* GaBAs$_{2}$ (No. 156), +2.4% biaxial (0001) strain at constant perpendicular cell length: DFT (PBEsol) energy relative to the unstrained cell 13.54 meV/atom, mean in-plane stress, positive in tension 4.768 GPa
* BaNi2Sn2O7 (I4/mmm): PBEsol+SOC (remark: not the ground state) density of states within about 0.4 eV of the Fermi level 0.176 states/eV per atom, largest spin moment on one atom 1.497 μB, largest orbital moment on one atom, in size 0.159 μB
* 2H-Ag, sheared by +2.25% between the [11$\bar{2}$0] and [0001] axes: SCC-DFTB (tight binding) lowest optical phonon at the zone centre (negative if imaginary) 39.13 cm⁻¹
* Mn$_{2}$B$_{2}$Si (No. 65), biaxial ε$_{∥}$ = -0.8%, (001) plane: SCAN+rVV10 volume 8.2 Å³ per atom
* Na$_{2}$AgF$_{3}$ (No. 71): DFT (PBEsol) transverse speed of sound in a polycrystal 2.111 km/s, elastic Debye temperature 298.1 K
* Mg$_{3}$AuAl$_{3}$Si$_{2}$ (No. 189): r2SCAN meta-GGA volume 17.5 Å³ per atom
* Ta$_{2}$Nb$_{2}$Au (No. 12): MACE-MPA-0 (machine-learned potential) transverse speed of sound in a polycrystal 1.958 km/s, elastic Debye temperature 250.4 K
* KGaGeSeS$_{3}$ (No. 1): DFT-LDA (remark: doubtful: it includes the strain energy of another functional's geometry) formation energy -0.73 eV per atom